Compound & Symmetry & System & Method & Remark & Result \\
\hline
Ag1 Al3 Zr4 & I4/mmm, no. 139 & - & r2SCAN+D3(BJ)-ATM & - & density of states within about 0.2 eV of the Fermi level 0.776 states/eV per atom \\
ordered Cd$_{0.75}$Hg$_{0.25}$Te & R3m, no. 160 & - & HSE12 & - & volume 35.1 Å³/atom \\
Al3 Hf1 & Pm$\bar{3}$m, no. 221 & at 12 GPa & HSE06 & - & lowest optical phonon at the zone centre (negative if imaginary) 232.7 cm⁻¹ \\
Ge1 Hf1 N4 Sn2 & Cm, no. 8 & uniaxial [010] strain of +2% & RS-DDH & - & calculated band gap 1.89 eV \\
Ga1 Sb1 Te3 & P2$_{1}$/m, no. 11 & - & rVV10 & - & lowest optical phonon at the zone centre (negative if imaginary) 17.53 cm⁻¹ \\
Hf1 N1 Zr2 & P6$_{3}$/mmc, no. 194 & - & PBEsol & - & lowest optical phonon at the zone centre (negative if imaginary) 29.49 cm⁻¹ \\
Br2 Cl2 In1 O4 Sc3 & Fmm2, no. 42 & - & r2SCAN+D3(BJ) & doubtful & hole mass (harmonic mean over directions) 1.767 m_e \\
Ba1 Cu1 Si1 Zn1 & R3m, no. 160 & - & MS-B86bl & - & volume 22.5 Å³/atom \\
NaBiF6 & R-3 & - & r2SCAN & doubtful & hole mass (harmonic mean over directions) 7.901 m_e \\
Al1 Cu1 Ru2 & P4/mmm, no. 123 & - & LDA & - & elastic Debye temperature 485.8 K \\
O4 Pb1 W1 & I4$_{1}$/a, no. 88 & using the CaWO$_{4}$ cell parameters & PET-OMat-S (machine-learned potential) & - & lowest optical phonon at the zone centre (negative if imaginary) 11.68 cm⁻¹ \\
SrMgGa4 & P6/mmm & - & PBEsol & - & lowest optical phonon at the zone centre (negative if imaginary) 72.98 cm⁻¹; resistivity from phonons at 300 K (in the basal plane) 16.46 μΩ cm; resistivity from phonons at 300 K (along c) 43.82 μΩ cm; electron-phonon coupling constant λ 0.829; electrons' mean free path at 300 K 5.430 nm \\